Computed values

the reaction SiH4* → SiH3* + H* on Si-terminated tetragonal MoSi2(112) precovered with 6.5 Br per nm², 1.24 nm² cell
functional: optB88-vdW//rev-vdW-DF2
remark: the same calculation in rev-vdW-DF2 missed its lab check on clean surfaces' barriers; the surface itself rearranges; the layer has a lower arrangement that the search missed; the layer rearranges into a higher form than its reference, and a lower one may exist
activation energy from the adsorbed reactant: 0.69 eV

alpha-Al2O3, point defect Os(Al), charge +1, spin 1, about C1 symmetry, nucleus: O with 3 Al at 1.87 to 2.04 Å and 1 Os at 1.94 Å, 1.94 Å from the atom with the most spin
functional: r²SCAN on HSE06 geometries
remark: not fully relaxed
integrated spin magnetization in the atom's Voronoi volume: 0.149 electrons

alpha-quartz O2Si, Hf(Si)-Hf(Si) complex, charge -1, spin 1/2, about C1 symmetry, nucleus: O with 2 Si at 1.61 to 1.62 Å, 3.57 Å from the atom with the most spin
functional: r²SCAN on HSE06 geometries
remark: in a test radical the isotropic part was over 25% off the all-electron value
¹⁷O Fermi contact term: -18.7 MHz
¹⁷O dipolar hyperfine coupling T (A∥ = a_iso + 2T): -1.36 MHz

surface decomposition of Al(CH2CHCH2)Cl* to Al(CH2CHCH2)* + Cl* on the Al termination of NiAl(100)
functional: harmonic transition-state theory on RPBE//rev-vdW-DF2
log10 of the rate constant of the forward reaction in s⁻¹ at 200 °C: 8.7
log10 of the rate constant of the forward reaction in s⁻¹ at 300 °C: 9.4
log10 of the rate constant of the forward reaction in s⁻¹ at 400 °C: 9.8
log10 of the backward rate constant in site⁻¹ s⁻¹ at 300 °C and unit coverages: 9.8

amorphous ternary oxide containing indium and zinc in a mole ratio of 5 to 1, O atom (bonded to 3 In at 2.09 to 2.25 Å), defect-free, quenched sample 5
functional: HSE06 on r²SCAN geometries
remark: such values missed their lab check; a learned potential made the glass
C_Q(¹⁷O): 3.87 MHz

interstitial O near the interface of SiO2 on the polar faces of 4H-SiC, 0.7 Å into the amorphous SiO2 from interface 1, the Si face, (0001), of 4H-SiC against SiO2, bonded to 1 C + 1 Si at charge +2, bonded to 1 Si at charge -2
functional: HSE06
remark: one site in one model
total spin magnetisation in charge state -2: 0.00 Bohr magnetons
nearest-neighbor distance of the O atom, to Si, charge state -2: 1.555 Å
q_IAO(O), charge state -2: -1.00 e

monoclinic ZrO2 (P21/c), Al on Zr's site next to Ta on Zr's site, charge -1, spin 1/2, about C1 symmetry
functional: PBEsol on HSE06 geometries
N↑ − N↓ summed over all Al atoms: 0.00 electrons
N↑ − N↓ summed over all O atoms: 0.28 electrons
N↑ − N↓ summed over all Ta atoms: 0.44 electrons
N↑ − N↓ summed over all Zr atoms: 0.27 electrons

monoclinic HfO2, Ta(Hf)-Sc(Hf) complex, charge -1, spin 1/2, about C1 symmetry, nucleus: O with 3 Hf at 2.13 to 2.25 Å and 1 Ta at 2.18 Å, 2.18 Å from the atom with the most spin
functional: DD-PBE0 on HSE06 geometries
remark: the sign means little, as η is near 1
¹⁷O NQCC: 1.07 MHz